{"compound": "Pd9Sn2Te", "space_group": "P4/mmm", "method": "r2SCAN meta-GGA", "formation energy [eV/atom]": -0.38}
{"compound": "TiNb3In2C2", "space_group": "P3m1", "method": "r2SCAN meta-GGA", "formation energy [eV/atom]": -0.60}
{"compound": "F12K2LiRh3", "space_group": "R-3m", "method": "r2SCAN meta-GGA", "formation energy [eV/atom]": -2.25}
{"compound": "Cl14K6V3", "space_group": "P3", "method": "r2SCAN+U+rVV10", "formation energy [eV/atom]": -1.87}